Simulation summary

Crystal & Space group & Theory & Result \\
\hline
cesium silver chloride (CsAgCl$_2$) & P4/nmm, tetragonal & DFT (LDA) & theoretical E$_g$ (direct) 2.255 eV \\
MgHf$_2$In$_3$ intermetallic & P2/m, monoclinic & DFT (r2SCAN) & volume 21 Å³/atom \\